Calculated properties

According to r2SCAN, of the electrons alone, zinc-blende BeTe has a refractive index of 2.623 and an optical anisotropy Δn of 0.000. Experimentally, it has a refractive index of 2.65 (at 589 nm). According to r2SCAN, of the electrons alone, at long wavelengths, Rb2KInF6 [I4/m] has a refractive index of 1.426 and an optical anisotropy Δn of 0.008.